formula, system, method, remark, result
"one Ca atom on free-standing monolayer 1T-HfS2 with two S vacancies, one in each face and as close as they can be", -, RPBE on r2SCAN+rVV10 geometries, not checked against measurements, through-plane migration barrier across the sheet from the landing site 1.88 eV
"one Cs atom on free-standing monolayer h-BN with a 21.8° tilt boundary of pentagons and heptagons, with N-N bonds", -, rev-vdW-DF2 on r2SCAN+rVV10 geometries, "not checked against measurements; from below, a trap on the path costs more to leave", "through-sheet diffusion barrier from above, starting at the landing site 9.24 eV; bottom-to-top penetration barrier (E_b) from the as-landed adsorbed state 9.23 eV"
single H atom on a freestanding h-BN monolayer with one B vacancy, -, rev-vdW-DF2 on r2SCAN+rVV10 geometries, "r2SCAN+rVV10 missed the one such barrier measured; the top is no saddle, but the path's highest minimum; only between two bound sites, not for getting free; leaving the opening costs more; partly strain, at r2SCAN+rVV10's lattice constant", through-sheet diffusion barrier measured from the landing position 0.00 eV
one Cd atom on free-standing monolayer 1T-PtSe2 with one Pt vacancy, -, RPBE on r2SCAN+rVV10 geometries, "not checked against measurements; may not be converged; a trap on the path costs more to leave; from below, a trap on the path costs more to leave; leaving the opening costs more", "through-sheet diffusion barrier from above, starting at the landing site 0.35 eV; bottom-to-top penetration barrier (E_b) from the as-landed adsorbed state 0.70 eV"
one Nb atom on free-standing pristine monolayer 1T-PtS2, -, rev-vdW-DF2 on r2SCAN+rVV10 geometries, not checked against measurements; a trap on the path costs more to leave, through-plane migration barrier across the sheet from the landing site 1.80 eV
one Pb atom on free-standing monolayer 1H-MoTe2 with O in place of one Te of the upper face, -, rev-vdW-DF2 on r2SCAN+rVV10 geometries, not checked against measurements; the saddle is unconfirmed; assumes that the spin changes freely, "through-sheet diffusion barrier from above, starting at the landing site 2.88 eV; bottom-to-top penetration barrier (E_b) from the as-landed adsorbed state 2.63 eV"
"Na adatom on freestanding pristine 1H-WSe2 monolayer, biaxially stretched by 4%", -, RPBE on r2SCAN+rVV10 geometries, not checked against measurements, through-plane migration barrier across the sheet from the landing site 4.20 eV
"one sulfur atom on free-standing monolayer hexagonal BN with a 21.8° tilt boundary made of pentagons and heptagons, with B–B bonds", "the relaxed defect's faces differ, one named the top side", RPBE-D3(0) on r2SCAN+rVV10 geometries, "r2SCAN+rVV10 missed the one such barrier measured; bonds of the sheet break open; a lower site may be missing; the atom probably desorbs more easily than it passes; partly strain, at r2SCAN+rVV10's lattice constant", "barrier for passage through the layer for an atom arriving from above, measured from where it lands 4.61 eV; barrier for passage through the layer for an atom arriving from below, measured from where it lands 3.46 eV"
one B atom on free-standing monolayer 1H-WS2 with one S vacancy in the upper face, -, r2SCAN+rVV10, "r2SCAN+rVV10 missed the one such barrier measured; bonds of the sheet break open; only between two bound sites, not for getting free", "barrier for passage through the layer for an atom arriving from above, measured from where it lands 2.98 eV; barrier for passage through the layer for an atom arriving from below, measured from where it lands 1.01 eV"
one Re atom on free-standing monolayer 1H-MoSe2 with O in place of one Se of the upper face, -, RPBE on r2SCAN+rVV10 geometries, not checked against measurements; a trap on the path costs more to leave; leaving the opening costs more, "through-sheet diffusion barrier from above, starting at the landing site 0.20 eV; bottom-to-top penetration barrier (E_b) from the as-landed adsorbed state 1.70 eV"
one Pb atom on free-standing monolayer 1H-WS2 with O in place of one S of the upper face, -, r2SCAN+rVV10, not checked against measurements; assumes that the spin changes freely, "through-sheet diffusion barrier from above, starting at the landing site 8.09 eV; bottom-to-top penetration barrier (E_b) from the as-landed adsorbed state 7.98 eV"
one N atom on free-standing monolayer h-BN with a nearest-neighbour vacancy pair, -, r2SCAN+rVV10, "r2SCAN+rVV10 missed the one such barrier measured; bonds of the sheet break open; the top is no saddle, but the path's highest minimum; only between two bound sites, not for getting free; leaving the opening costs more; changing places with one of the sheet's atoms may be far easier", through-sheet diffusion barrier measured from the landing position 0.00 eV
one O atom on free-standing graphene with a four-atom hole (one C and its three neighbours) whose 6 rim atoms each carry one H, -, rev-vdW-DF2 on r2SCAN+rVV10 geometries, "r2SCAN+rVV10 missed the one such barrier measured; only between two bound sites, not for getting free; partly strain, at r2SCAN+rVV10's lattice constant", through-sheet diffusion barrier measured from the landing position 2.68 eV
one Sr atom on free-standing monolayer GaS with one S vacancy in the upper face, -, RPBE on r2SCAN+rVV10 geometries, not checked against measurements, "through-sheet diffusion barrier from above, starting at the landing site 2.04 eV; bottom-to-top penetration barrier (E_b) from the as-landed adsorbed state 1.89 eV"
one Cl atom on free-standing monolayer h-BN with a single N vacancy, "the relaxed defect's two sides differ, and one is called the upper", RPBE-D3(0) on r2SCAN+rVV10 geometries, "r2SCAN+rVV10 missed the one such barrier measured; the atom probably desorbs more easily than it passes; assumes that the spin changes freely; partly strain, at r2SCAN+rVV10's lattice constant", "barrier for passage through the layer for an atom arriving from above, measured from where it lands 5.62 eV; barrier for passage through the layer for an atom arriving from below, measured from where it lands 5.62 eV"
single fluorine atom on a suspended graphene membrane with one six-membered ring removed and the 6 pore-rim atoms replaced by nitrogen, -, r2SCAN+rVV10, r2SCAN+rVV10 missed the one such barrier measured, "through-sheet diffusion barrier measured from the landing position 0.84 eV; E(TS) − E(sheet) − E(free atom) for passage through the sheet -0.73 eV; transition-state energy for passing through the sheet, relative to ½ F2 0.11 eV; saddle-point energy for passage through the sheet, relative to the pristine-sheet adatom 0.79 eV"
one Y adatom on free-standing monolayer 1H-MoS2 with one Mo replaced by Re, -, RPBE on r2SCAN+rVV10 geometries, not checked against measurements; a trap on the path costs more to leave, through-plane migration barrier across the sheet from the landing site 3.96 eV
individual Ta atom on a free-standing 1H-MoTe2 monolayer in which O occupies one Te site of the upper Te plane, -, HSE06+rVV10 on r2SCAN+rVV10 geometries, "not checked against measurements; the top is a crossing of two electronic states; the path crosses beside the opening; a trap on the path costs more to leave; from below, a trap on the path costs more to leave", "through-sheet diffusion barrier from above, starting at the landing site 4.93 eV; bottom-to-top penetration barrier (E_b) from the as-landed adsorbed state 0.13 eV"
single Ca atom on suspended single-layer 1T-PtSe2 with one V_Se in the top face, -, r2SCAN+rVV10, not checked against measurements, "through-sheet diffusion barrier from above, starting at the landing site 2.23 eV; bottom-to-top penetration barrier (E_b) from the as-landed adsorbed state 1.84 eV"
"one Si atom on free-standing monolayer 1H-WS2 with two S vacancies, one in each face and as close as they can be", -, rev-vdW-DF2 on r2SCAN+rVV10 geometries, "r2SCAN+rVV10 missed the one such barrier measured; bonds of the sheet break open; partly strain, at r2SCAN+rVV10's lattice constant", "through-sheet diffusion barrier measured from the landing position 2.92 eV; E(TS) − E(sheet) − E(free atom) for passage through the sheet -0.80 eV; saddle-point energy for passage through the sheet, relative to the pristine-sheet adatom 0.56 eV"
single Cd atom on suspended single-layer GaS with one V_S in the top face, -, RPBE on r2SCAN+rVV10 geometries, not checked against measurements, "through-sheet diffusion barrier from above, starting at the landing site 2.27 eV; bottom-to-top penetration barrier (E_b) from the as-landed adsorbed state 2.24 eV"
one Fe atom on free-standing graphene with a four-atom hole (one C and its three neighbours) whose 6 rim atoms each carry one H, -, rev-vdW-DF2 on r2SCAN+rVV10 geometries, not checked against measurements; leaving the opening costs more, through-plane migration barrier across the sheet from the landing site 0.61 eV
individual Re atom on a free-standing 1H-MoTe2 monolayer in which O occupies one Te site of the upper Te plane, -, r2SCAN+rVV10, not checked against measurements; leaving the opening costs more, "through-sheet diffusion barrier from above, starting at the landing site 1.22 eV; bottom-to-top penetration barrier (E_b) from the as-landed adsorbed state 0.17 eV"
"Ta adatom on freestanding pristine 1H-MoS2 monolayer, biaxially stretched by 4%", -, rev-vdW-DF2 on r2SCAN+rVV10 geometries, "not checked against measurements; a trap on the path costs more to leave; the highest hop lies on one face, not in the crossing; assumes that the spin changes freely", through-plane migration barrier across the sheet from the landing site 1.18 eV